First-principles data

At the ωB97M-V/SMD//B3LYP-D4 level, aqueous-phase scission of the titanium–oxygen bond in Ti(OH)3-OTi(OH)3 (a molecular model for TiO2) by the F⁻ ion (no extra explicit waters, [etchant] = 1 mol/L, route where the incoming group first coordinates the metal) (remark: this method missed its lab check; includes the metal's uptake of water; the metal may hold too few waters; with so few waters the separated reactants lie too high, so the etchant seems too reactive; forms with a further bridge, which can be much lower, were left out) shows a complexation free energy at 25 °C (reactant complex minus separated reactants) of -67.6 kJ mol⁻¹, a ΔG‡(TS1) vs. separated reactants (Ti–F formation, 25 °C) of -51.0 kJ mol⁻¹, a G_rel of the intermediate after coordination of a new non-water ligand to the metal and before bond cleavage (25 °C, reference: separated reactants) of -89.4 kJ mol⁻¹, a Gibbs free energy of TS2 (Ti–O bond cleavage) relative to the separated reactants at 25 °C of -44.4 kJ mol⁻¹ and a free energy of the product complex with respect to the isolated reactants at 25 °C of -63.7 kJ mol⁻¹. At the RPBE//r2SCAN+rVV10 level, fluorinated α-Al2O3(0001), with 15.3 bridging F per nm², after adsorbing 2.9 HF per nm² (1.37 nm² cell) (remark: a rebuilt layer, which a real surface needn't reach) shows a surface-modification-induced change in vacuum level relative to the electrostatic potential at the slab center of -0.08 eV. According to LAK on r2SCAN geometries, Ga_Zn-doped MgZnO2 (Pmc21) at 12.5% site fraction, 2.6×10²¹ Ga/cm³ (non-SOC calculation, ordered alloy host at its undoped r2SCAN lattice constants, periodic neutral impurity array) (remark: the same calculation in HSE06 missed its lab check) has a Fermi level position above the VBM of 4.316 eV, an increase in the optical gap ΔEg,opt of 1.487 eV, an optical effective mass of electrons m*_opt of 0.599 m_0 and a bare plasma frequency ωp of 2.47 eV. At the rev-vdW-DF2 level, an ordered monolayer of the thiol C10H5F17S (R-SH → RS* + H*, R = 1H,1H,2H,2H-perfluorodecyl, H* on a surface anion) on uncoated AlN(10-10) substrate (2.16 molecules per square nanometre, with 1 in the computational cell) (remark: this kind of calculation missed its lab check; such changes were mostly too negative) shows a work function shift ΔΦ on coating (vacuum-level step, excluding band bending) of -0.63 eV. According to r²SCAN, an O atom (neighbours Zn at 2.05 Å (which has 4 O), In at 2.08 Å (5 O), In at 2.12 Å (5 O), In at 2.23 Å (5 O); 4.55 Å from the defect) at an O vacancy holding one H (charge 0; as H on metal; the missing O was bonded to 1 In, 2 Ga and 1 Zn; nearest metals Ga at 1.8 Å, Zn at 2.1 Å, In at 2.3 Å, Ga at 2.4 Å and In at 3.3 Å) in InGaZnO4 (amorphous) (remark: a learned potential made the glass; it may ionize in a larger cell; this form is never the stable one in HSE06) has a s-orbital spin population in the atom's PAW sphere of 0.010 electrons and a p spin population ρp inside the atom's PAW sphere of 0.049 electrons. According to r²SCAN, a free-standing (100) nanofilm (thickness 1.47 nm) of Cu3Al (space group Pmmn) (7 atomic planes, setting with b longer than a, at 300 K, conduction along [001]) (remark: not checked against measurements) has a width-normalized ballistic conductance at ΔEF = -0.2 eV of 15.2 G₀/nm, a width-normalized ballistic conductance at ΔEF = -0.1 eV of 15.5 G₀/nm, a width-normalized ballistic conductance at ΔEF = +0.1 eV of 17.0 G₀/nm and a width-normalized ballistic conductance at ΔEF = +0.2 eV of 17.1 G₀/nm. According to DFT-LDA, Sc-substituted Pbca Hf0.5Zr0.5O2 (antipolar orthorhombic), Sc/(all cations) = 12.5%, compensating O vacancy site fraction = 3.12% (epitaxially strained to the (111) plane of the polar phase at +2% biaxial strain, in its own lowest-energy orientation, single Hf14Zr14Sc4O62 SQS) (remark: not checked against measurements) has a shortest lattice parameter of the pseudocubic cell of 5.015 Å, an intermediate pseudocubic lattice parameter of 5.074 Å and a maximum pseudocubic lattice parameter of 5.191 Å. According to PBEsol on r2SCAN geometries, an interstitial Cu atom in Mo3Si (space group Pm-3n) (remark: not checked against measurements) has a dissolution energy of Cu, referenced to bulk Cu of 5.98 eV.